formula; symmetry; case; theory; remark; ΔE_f [eV atom⁻¹]
orthorhombic AuBa2CoN2; Pmmm; -; AM05; doubtful: it includes the strain energy of another functional's geometry; -0.4
monoclinic AgCdS4Sb; C2; ordered, space group C2; HSE06; -; -0.1
tetragonal Hf3O10Pb4; I4/mmm; -; LDA; doubtful: it includes the strain energy of another functional's geometry; -2.7
tetragonal BaCo2Sn2; I4/mmm; -; PBEsol; -; -0.2
tetragonal BaCaCo4Ge8Mg4Sr2; I4/mmm; -; r2SCAN; -; -0.1
orthorhombic CrNb11; Cmmm; -; HSE06; -; 0.1
tetragonal AuBaFSe; P4/nmm; -; vdW-DF3-opt1; -; -2.0
NaDyO2; R-3m; -; PBEsol; -; -2.8
hexagonal Nb3Se4; P63/m; -; HSE06; -; -1.1
Fe7Pd; Pmmm; -; HSE06; doubtful: it includes the strain energy of another functional's geometry; 0.0
CePd2In; Fm-3m; -; optPBE-vdW; -; -0.7
rhombohedral InPd4Sc2Zn; R-3m; -; r2SCAN; -; -0.8
ZrNiAs; Cmcm; -; rev-vdW-DF2; -; -0.6
trigonal Al2AsInN2; P3m1; -; PET-OMAD-S (machine-learned potential); -; -0.8
trigonal C3MoSiTi; P3m1; -; r2SCAN; -; 0.0
tetragonal Ga2OSi; I-42d; -; BEEF-vdW; -; -0.5